[PBEsol] MnBaSb2 in #139, +3% biaxial strain in the (001) plane, other dimensions held: magnetization M = 0.00 Bohr magnetons per atom
[PBEsol] Au2NdGe2 in #139, on the lattice of NdAu2Si2: magnetization M = 0.68 Bohr magnetons per atom